Computed values

According to ωB97M-V//ωB97X-D3(BJ), gaseous VCl3I (name: trichloroiodovanadium) has a V 3d component of the MO emptied upon vertical ionization of 68 %, a Cl 3p component of the MO emptied upon vertical ionization of 20 %, an I 5p component of the MO emptied upon vertical ionization of 10 % and an RMS radius of the vertically ionized orbital of 1.5 Å.
At the ωB97M-V//ωB97X-D3(BJ) level, gaseous VH2 (name: vanadium dihydride) (remark: spin-contaminated) shows a V 3d component of the MO emptied upon vertical ionization of 98 % and an RMS radius of the vertically ionized orbital of 0.9 Å.
According to ωB97M-V//ωB97X-D3(BJ), gaseous VOBr (name: bromooxovanadium) has a V 3d component of the MO emptied upon vertical ionization of 92 %, a Br 4p component of the MO emptied upon vertical ionization of 6 % and an RMS radius of the vertically ionized orbital of 1.1 Å.
According to ωB97M-V//ωB97X-D3(BJ), gaseous VBr4 (name: vanadium tetrabromide) has a V 3d component of the MO emptied upon vertical ionization of 68 %, a Br 4p component of the MO emptied upon vertical ionization of 29 % and an RMS radius of the vertically ionized orbital of 1.5 Å.
At the ωB97M-V//ωB97X-D3(BJ) level, gaseous VO(OiPr) (name: isopropoxooxovanadium) shows a V 3d component of the MO emptied upon vertical ionization of 93 %, an O 2p component of the MO emptied upon vertical ionization of 4 % and an RMS radius of the vertically ionized orbital of 1.0 Å.